Computed values

formula & system & functional & remark & defect level (+2/+1) measured from the valence band edge of monoclinic HfO$_2$ [eV] & (+2/+1) charge transition level below the CBM of monoclinic HfO$_2$ [eV] & E(+2/+1) − E$_V$, with E$_V$ of amorphous SiO$_2$ [eV] & (+2/+1) charge transition level below the CBM of amorphous SiO$_2$ [eV] \\
\hline
regular Si atom (as a self-trapping site) near the interface of monoclinic HfO2(001) on amorphous SiO2 & 0.6 Å from interface 1 in a-SiO$_2$, coordinated by 4 O & HSE06 hybrid DFT & one site in one model; a metastable level; the carrier is trapped on other atoms nearby; involves a charge at which the stack's own anions bond to each other; this method missed its lab check & 1.32 & 4.36 & 1.86 & 5.61 \\